Computed values

Br⁻ + HfClBr2⁺ ion-pair channel of gas-phase HfClBr3 under electron impact | B2GP-PLYP-D3(BJ)//ωB97X-D3(BJ) (remark: not checked against measurements) | thermochemical threshold energy at 0 K: 8.97 eV
the reaction cyclo[CH(SiI3)CHCHCHCH]* → cyclo[CH(SiI2)CHCHCHCH]* + I* on Si-terminated hexagonal MoSi2(10-11) | harmonic transition-state theory on r²SCAN+rVV10//rev-vdW-DF2 (remark: the same calculation in rev-vdW-DF2 missed its lab check on barriers) | log10 of the forward rate constant in s⁻¹ (200 °C): 5.9 | log10 of the forward rate constant in s⁻¹ (300 °C): 7.1 | log10 of the forward rate constant in s⁻¹ (400 °C): 7.9 | log10 of the reaction probability per collision from the gas (300 °C): 0.0